1. potassium tungsten oxide K3W4O12 in Im-3m, no. 229, at 4 gigapascals: DFT-r2SCAN average volume per atom 12.2 Å^3/atom
2. ruthenium cobalt silicide RuCoSi4 in R-3m, no. 166, at 10 gigapascals: DFT-r2SCAN average volume per atom 13.0 Å^3/atom
3. lithium thallium chromium fluoride LiTl2CrF6 in Fm-3m, no. 225: PBE+U average volume per atom 14.7 Å^3/atom
4. Pt4Pd3NiSi8 in Pm, +1% biaxial strain in the (001) plane: MACE-MPA-0 (machine-learned potential) average volume per atom 14.9 Å^3/atom
5. tungsten trisulfide (WS3) in Pm-3m, no. 221: DFT-PBEsol average volume per atom 24.9 Å^3/atom
6. lanthanum cobalt hafnium oxide La2CoHfO6 in P4/mmm, no. 123: DFT-PBEsol average volume per atom 12.4 Å^3/atom
7. titanium orthosilicate (TiSiO4) in F-43m, no. 216: PET-MAD-S 1.6 (machine-learned potential) average volume per atom 20.4 Å^3/atom
8. manganese palladium nickel germanide Mn3Pd4NiGe2 in R-3m, no. 166: DFT-PBE average volume per atom 14.6 Å^3/atom